Calculations on Mn2IrRh2PtAl2 (space group #115) (ordered P-4m2 structure with 67% unlike-atom pairs) with HSE (remark: doubtful: it includes the strain energy of another functional's geometry) yield an energy relative to the P-4m2 ordering with 100% unlike pairs of 9.628 meV atom⁻¹.
Calculations on Mg2HfZrRh2Ga2 (space group P-4m2) (P-4m2 order with 33% unlike pairs) with HSE (remark: doubtful: it includes the strain energy of another functional's geometry) yield an energy relative to the P-4m2 ordering with 100% unlike pairs of 9.428 meV atom⁻¹.